Calculations on an O atom (of a hydroxyl; neighbours Ga at 1.92 Å (which has 4 O), Ga at 1.92 Å (4 O); H at 0.983 Å; 0.98 Å from the defect) at interstitial H (charge -1; as a hydroxyl; nearest metals Ga at 2.3 Å, Ga at 2.4 Å, Ga at 3.0 Å, Ga at 3.0 Å and Ga at 3.1 Å) in low-density amorphous InGaZnO4 (5.53 g/cm³) with LAK on r2SCAN geometries (remark: such values missed their lab check; a learned potential made the glass; metals trap two of the electrons, and in HSE06 such forms are almost never as stable as charge +1; includes a lasting rearrangement of the glass) yield a ¹⁷O quadrupolar coupling constant C_Q of 7.06 MHz and a quadrupolar asymmetry of 0.68.